DFT results

compound	symmetry	system	method	electron affinity χ [eV]
PtSnSe	Pca21	(100) surface, ending in SnSe over 2 Pt, from the bulk band edges	DFT-HSE06	4.6